First-principles data

the reaction BH2* → BH* + H* on Ru(10-15) by harmonic transition-state theory on r²SCAN+rVV10//rev-vdW-DF2 (remark: the same calculation in rev-vdW-DF2 missed its lab check on barriers) → log10 of the rate constant of the forward reaction in s⁻¹ at 200 °C 11.9, log10 of the rate constant of the forward reaction in s⁻¹ at 300 °C 12.1, log10 of the rate constant of the forward reaction in s⁻¹ at 400 °C 12.3, log10(k_rev/s⁻¹) at 300 °C, per site at unit coverages 9.2
reaction between adsorbed CH and one oxygen adatom giving adsorbed OH and a carbon adatom on the (110) face of molybdenum by harmonic transition-state theory on RPBE//rev-vdW-DF2 → log10 of the forward rate coefficient in s⁻¹ per surface site at 200 °C, for unit coverages of the reactants -8.2, log10 of the forward rate coefficient in s⁻¹ per surface site at 300 °C, for unit coverages of the reactants -4.5, log10 of the forward rate coefficient in s⁻¹ per surface site at 400 °C, for unit coverages of the reactants -1.9, log10(k_rev/s⁻¹) at 300 °C, per site at unit coverages 6.8
loss of one H atom from adsorbed CH2CCHCH to the Rh(111) surface, leaving CHCHCCH* and H* by harmonic transition-state theory on RPBE//rev-vdW-DF2 → log10 of the rate constant of the forward reaction in s⁻¹ at 200 °C 7.8, log10 of the rate constant of the forward reaction in s⁻¹ at 300 °C 8.7, log10 of the rate constant of the forward reaction in s⁻¹ at 400 °C 9.3, log10(k_rev/s⁻¹) at 300 °C, per site at unit coverages 7.8
reaction between adsorbed cyclopentadienyl and an adsorbed oxygen atom on iridium (211) giving cyclo[CCHCHCHCH] and OH (both adsorbed) by harmonic transition-state theory on rev-vdW-DF2 (remark: this method missed its lab check on barriers) → log10 of the forward rate coefficient in s⁻¹ per surface site at 200 °C, for unit coverages of the reactants -3.6, log10 of the forward rate coefficient in s⁻¹ per surface site at 300 °C, for unit coverages of the reactants -0.6, log10 of the forward rate coefficient in s⁻¹ per surface site at 400 °C, for unit coverages of the reactants 1.5, log10(k_rev/s⁻¹) at 300 °C, per site at unit coverages 2.2